Computed values

Within r²SCAN, Pb substituting for Ga in alpha-AgGaO2 in R-3m (1 in 13) is found to have a lattice parameter a of 3.018 Å, a c-axis length of 18.77 Å, an average of the 6 shortest interatomic distances from the doping site of 2.204 Å and a volumetric strain based on volume per atom of 3.065 %.
Within HSE, Cr substituting for Al (Cr_Al) (6-fold site) in Al2SiO5 in Pnnm (1 out of 8) is found to have a lattice parameter a of 7.781 Å, a b-axis length of 7.903 Å, a c-axis length of 5.602 Å, an average of the 6 shortest interatomic distances from the doping site of 1.989 Å and a volumetric strain based on volume per atom of 0.803 %.
Within r²SCAN, LaPtNiAl in R3m is found to have a lattice parameter a of 4.263 Å and a c-axis length of 15.13 Å.
Within r²SCAN+D3(BJ), As3Se2 in R-3m is found to have a lattice parameter a of 3.662 Å and a c-axis length of 28.80 Å.
Within HSE, cesium hexafluorotitanate in Fm-3m is found to have a lattice parameter a of 9.189 Å, a density of 3.661 g/cm³, an average nearest-neighbor distance of 2.180 Å and a shortest interatomic distance of 1.867 Å. Measurements on it find a = 8.96 Å (cubic, X-ray diffraction). Measurements on Cs2TiF6 (P-3m1) find a density of 4.1 g/cm³.
Within r²SCAN, S substituting for P (next to 1 Al and 3 In) in InAl3P2As2 in P3m1 (1 in 18) is found to have a lattice parameter a of 4.011 Å, a c-axis length of 13.20 Å, an average of the 4 shortest interatomic distances from the doping site of 2.543 Å and a volumetric strain based on volume per atom of 0.056 %.
I substituting for Se (I_Se) (site 1 of 4) in Sb3GaSe6 in Cmc21 (1 out of 24) was studied in rVV10, where its lattice parameter a equals 11.51 Å, its b-axis length equals 14.29 Å, its c-axis length equals 6.968 Å, its average nearest-neighbor distance at the doped site equals 2.750 Å and its volumetric strain based on volume per atom equals 2.063 %.
Within r²SCAN+rVV10, Pd substituting for Ir (Pd_Ir) in IrTe6Br3 in R-3c (1 out of 4) is found to have a lattice parameter a of 14.79 Å, a c-axis length of 9.847 Å, an average of the 6 shortest interatomic distances from the doping site of 2.770 Å and a volumetric strain based on volume per atom of -0.056 %.
Ti substituting for Hf (Ti_Hf) (3-fold site) in BiHf4AsP2 in P-6m2 (1 out of 16) was studied in r²SCAN, where its lattice parameter a equals 3.759 Å, its c-axis length equals 12.95 Å, its average of the 3 shortest interatomic distances from the doping site equals 2.482 Å and its volumetric strain based on volume per atom equals -0.660 %.
Within GGA-PBEsol, Bi substituting for Te in MnTe in I-4m2 (1 in 16) is found to have a lattice parameter a of 4.362 Å, a c-axis length of 6.076 Å, an average of the 4 shortest interatomic distances from the doping site of 2.728 Å and a volumetric strain based on volume per atom of 0.006 %.
Within GGA-PBEsol, USbBi in P4/nmm is found to have a lattice parameter a of 4.341 Å, a c-axis length of 8.660 Å, a density of 11.57 g/cm³, an average nearest-neighbor distance of 3.066 Å and a Bi–neighbour distance averaged over the 12 closest atoms of 3.386 Å.
Within r²SCAN, Ba substituting for Sr (Ba_Sr) in strontium titanium palladium arsenide (Sr2TiPd3As4) in P-4m2 (doped with 10% barium) is found to have a lattice parameter a of 4.384 Å, a c-axis length of 10.59 Å, an average of the 17 shortest interatomic distances from the doping site of 3.447 Å and a volumetric strain based on volume per atom of 0.640 %.
Within r²SCAN, Mg substituting for Ti (Mg_Ti) in MAX-phase GaTi2C (1 out of 16) is found to have a lattice parameter a of 3.074 Å, a c-axis length of 13.41 Å, an average of the 3 shortest interatomic distances from the doping site of 2.255 Å and a volumetric strain based on volume per atom of 0.772 %.
Within r²SCAN, Cd substituting for In (Cd_In) (site 3 of 3) in In3N2P in Cmc21 (1 out of 12) is found to have a lattice parameter a of 3.654 Å, a b-axis length of 19.96 Å, a c-axis length of 6.098 Å, an average of the 2 shortest interatomic distances from the doping site of 2.245 Å and a volumetric strain based on volume per atom of -0.059 %.
Within r²SCAN, intermetallic HfIrRhSn in I-4m2 is found to have a lattice parameter a of 4.227 Å and a c-axis length of 7.515 Å.
Ba substituting for Sr (Ba_Sr) in SrH2O2 in Pnma (1 out of 8) was studied in HSE, where its lattice parameter a equals 10.07 Å, its b-axis length equals 3.971 Å, its c-axis length equals 6.089 Å, its average of the 11 shortest interatomic distances from the doping site equals 2.773 Å and its volumetric strain based on volume per atom equals 2.679 %.